Simulation summary

NiCu₂Al (space group R3̄m), +2.25% [0001] uniaxial strain | DFT (PBEsol) | mean ε_trans -0.565 %